{"formula": "TiN(111), with a full layer of O in the places of the next N, and H on one O in three", "case": "reaction O-H* + Ru(tmm)(CO)3 → O-Ru(CO)3(tmm·H)* (Ru(tmm)(CO)3 = tricarbonyl(trimethylenemethane)ruthenium) at a full inhibitor layer of 3-hexyne (bound by hexyne + H* → C6H11*; 3.1 per nm²), 1.62 nm² cell", "xc": "optB88-vdW//r2SCAN+rVV10", "remark": "not checked against measurements; a structure isn't fully relaxed; from a constrained structure, not a true saddle; other bonds change too", "apparent activation energy relative to the separated reactants [eV]": 2.78, "activation barrier from the adsorbed state [eV]": 3.32, "shift of the transition-state energy by the inhibitor, inhibited less uninhibited surface, each at its best site [eV]": 2.15}
{"formula": "amorphous HfO2 with 6.7×10¹⁴ OH/cm²", "case": "reaction O-H* + Y(MeCp)3 → O-Y(MeCp)2* + MeCpH (Y(MeCp)3 = tris(methylcyclopentadienyl)yttrium) at a full inhibitor layer of (dimethylamino)trimethylsilane (bound by SiMe3(NMe2) + H* → SiC3H9* + C2H7N; 2.5 per nm²), 1.19 nm² cell", "xc": "r2SCAN+rVV10", "remark": "not checked against measurements; a surface atom is drawn up, over an unknown barrier; an unconfirmed saddle; one patch of a glass that a learned potential made", "apparent activation energy relative to the separated reactants [eV]": 1.69, "activation barrier from the adsorbed state [eV]": 2.59, "shift of the transition-state energy by the inhibitor, inhibited less uninhibited surface, each at its best site [eV]": 2.67}
{"formula": "pristine W(110)", "case": "reaction [C2H6N]* + AlMe3 → Me* + [C2H6N]AlMe2 (AlMe3 = trimethylaluminium) at a full inhibitor layer of bis(dimethylamino)dimethylsilane (bound by SiMe2(NMe2)2 → SiC4H12N* + C2H6N*; 1.3 per nm²), 1.48 nm² cell", "xc": "rev-vdW-DF2//r2SCAN+rVV10", "remark": "not checked against measurements; from a constrained structure, not a true saddle; the top may be a constrained point on the way into the layer", "apparent activation energy relative to the separated reactants [eV]": 0.01}
{"formula": "pristine Cu(111)", "case": "reaction Ru(tmm)(CO)3 → Ru(tmm)(CO)2* + CO* (Ru(tmm)(CO)3 = tricarbonyl(trimethylenemethane)ruthenium) at a full inhibitor layer of butyltrihydroxysilane (bound by Si(nBu)(OH)3 → SiC4H11O3* + ½ H2; 5.4 per nm²), less one molecule per cell,, 1.48 nm² cell", "xc": "rev-vdW-DF2//r2SCAN+rVV10", "remark": "not checked against measurements; a lower path may exist; a surface atom is drawn up, over an unknown barrier; from a constrained structure, not a true saddle; the inhibitors move aside, over an unknown barrier; the reference layer relaxed to a lower form", "apparent activation energy relative to the separated reactants [eV]": 3.93, "activation barrier from the adsorbed state [eV]": 4.26, "shift of the transition-state energy by the inhibitor, inhibited less uninhibited surface, each at its best site [eV]": 3.98}
{"formula": "amorphous SiO2 with 4.1×10¹⁴ OH/cm²", "case": "reaction O-H* + Ru(EtCp)2 → O-Ru(EtCp)* + EtCpH (Ru(EtCp)2 = bis(ethylcyclopentadienyl)ruthenium) at a full inhibitor layer of phenylphosphonic acid (bound by PhPO3H2 + OH* → PC6H6O3* + H2O; 3.4 per nm²), 1.45 nm² cell", "xc": "HSE06-D3(BJ)//r2SCAN+rVV10", "remark": "not checked against measurements; a structure isn't fully relaxed; from a constrained structure, not a true saddle; one patch of a glass that a learned potential made; the slab has a lower form", "apparent activation energy relative to the separated reactants [eV]": 9.74, "activation barrier from the adsorbed state [eV]": 10.50}
{"formula": "pristine Ru(0001)", "case": "reaction [C6H5S]* + Hf(NMe2)4 → NMe2* + [C6H5S]Hf(NMe2)3* (Hf(NMe2)4 = tetrakis(dimethylamido)hafnium) at a full inhibitor layer of benzenethiol (bound by PhSH → C6H5S* + ½ H2; 1.9 per nm²), 1.57 nm² cell", "xc": "r2SCAN+rVV10", "remark": "not checked against measurements; from a constrained structure, not a true saddle", "apparent activation energy relative to the separated reactants [eV]": 0.58, "activation barrier from the adsorbed state [eV]": 1.48}